| Crystal | Symmetry | Case | Method | Result |
|---|---|---|---|---|
| In₆Se₇ | P2₁/m | - | r2SCAN, without spin-orbit coupling, at 300 K | DOS effective mass of electrons m_de 0.40 m0; DOS effective mass m_d* for holes 0.47 m0 |
| CuGeAsS | Pca21 | - | HSE06 | theoretical E_g (direct) 1.19 eV; theoretical SOC-corrected band gap 1.00 eV |
| ordered Mg₀.₇₅Zn₀.₂₅Se | Pmn2₁ | temperature: 300 | r2SCAN | highest principal lattice thermal conductivity (LTC) at 300 K from an r2SCAN phonon BTE calculation 12.61 W/(m K); isotopically pure average lattice thermal conductivity at 300 K (r2SCAN, BTE) 13.02 W/(m K); relative weight of four-phonon processes in the scattering of heat-conducting phonons at 300 K (r2SCAN Boltzmann transport) 15.3 %; Λ at κ_cum/κ_L = 0.5 (r2SCAN phonon BTE, 300 K) 127.0 nm; aa component of the lattice thermal conductivity tensor at 300 K (BTE with r2SCAN force constants) 12.28 W/(m K); κ_lat,b (300 K, BTE, r2SCAN) 12.08 W/(m K) |
| BaSiP₂ | C2/c | - | r2SCAN+rVV10 | E_form -0.90 eV/atom |